Task: estimate the TM result for Bi2Fe (I4/mcm).
Answer: magnetic moment 0.8 μB/atom

Task: estimate the HSE result for CoWZrSi2 (I-4m2) (+3% (110) biaxial strain).
Answer: magnetic moment 0.6 μB/atom

Q: What does DFT-LDA give for VGaNaO4 (I-4)?
A: The magnetic moment is 0.1 μB/atom.

As measured, unstrained FeCo (Pm-3m) has a saturation moment per atom of 2.5 μB (0 K).
Q: What does rev-vdW-DF2 give for B2 FeCo (+2.4% (110) biaxial strain)?
A: The magnetic moment is 2.2 μB/atom.

Task: estimate the GGA-PBEsol result for Gd3ScO (Pm-3m) (at 1.5 GPa) (remark: not the ground state).
Answer: magnetic moment 4.3 μB/atom

Task: estimate the HSE03 result for AuCrSe4 (P2/m).
Answer: magnetic moment 0.0 μB/atom

Q: What does GGA-PBEsol give for MoCs2OBr5 (I4mm) (-3% (001) biaxial strain)?
A: The magnetic moment is 0.1 μB/atom.

Q: What does r²SCAN give for NiAu2Sr2O2Se2 (I4/mmm)?
A: The magnetic moment is 0.2 μB/atom.